Mn_Al in w-aluminium nitride (charge +2, 2 unpaired electrons) was studied in DFT-HSE06, where its Mn–N distance to the 3 nearest N neighbors equals 1.80 Å, its harmonic manganese–nitrogen stretch constant for the 3 closest nitrogen atoms equals 12.5 eV/Å², its interatomic distance r(Mn–N) to the 4th closest N atom equals 1.81 Å and its Mn–N stretching force constant for the 4th nearest N atom equals 11.4 eV/Å².
Mn_Ga in wurtzite gallium(III) nitride [P6₃mc] (charge -1, 5 unpaired electrons) was studied in DFT-HSE06, where its Mn–N distance to the 3 nearest N neighbors equals 2.06 Å, its harmonic manganese–nitrogen stretch constant for the 3 closest nitrogen atoms equals 6.7 eV/Å², its interatomic distance r(Mn–N) to the 4th closest N atom equals 2.07 Å and its Mn–N stretching force constant for the 4th nearest N atom equals 6.0 eV/Å².
Mn on Si's site in beta-Si3N4 [P63/m] (charge -2, 5 unpaired electrons) was studied in DFT-r2SCAN, where its Mn–N distance to the 2 nearest N neighbors equals 1.97 Å, its harmonic manganese–nitrogen stretch constant for the 2 closest nitrogen atoms equals 10.8 eV/Å², its 3rd to 4th shortest Mn–N interatomic distance equals 1.98 Å and its radial force constant per pair for the 3rd to 4th shortest Mn–N distances equals 9.9 eV/Å².